Simulation summary

| Compound | Case | Theory | Bader charge of Ge (average) [e] | Bader charge of Zr (average) [e] | Bader charge of O (average) [e] |
|---|---|---|---|---|---|
| Ge-doped tetragonal ZrO2 (P42/nmc) with 6.25% of the cation sites substituted | clamped to the polar phase's (001) plane at -1% biaxial strain, in its own lowest orientation, one quasi-random Zr30Ge2O64 cell | r2SCAN+rVV10 | 2.49 | 2.70 | -1.34 |